Calculated properties

- amorphous SiO2 with 4.1 OH per nm², etch step (*O)SiF3 + HF(g) → *OH + SiF4(g) (HF breaking the last Si-O back bond; once the site has reacted with 2 HF), at a site where one Si atom starts bonded to F at 1.56, F at 1.57, F at 1.57, O at 1.60 Å, 1.45 nm² cell: rev-vdW-DF2//r²SCAN+rVV10 (remark: r2SCAN+rVV10 missed its lab check on barriers; a lower path may exist; one patch of a glass that a learned potential made; one site of one small amorphous model; the surface is metastable, as it has a lower form) activation energy E_a, referenced to the adsorbed state 1.23 eV, transition-state energy relative to the separated reactants 0.73 eV, E_TS − E_products(ads) 1.10 eV
- H-terminated Si(111) (one H per surface Si atom), etch step (*Si)GeH2F + H(g) → *Si• + GeH3F(g) (H• breaking the last Ge-Si back bond, from the Ge side), 1.15 nm² surface cell: r²SCAN+rVV10 (remark: this method missed its lab check on barriers; no saddle was found; semilocal DFT tends to lower or remove radicals' barriers) E_a from the start of the path 0.00 eV, overall energy barrier (largest increase from any state to a subsequent one, including desorption) 0.25 eV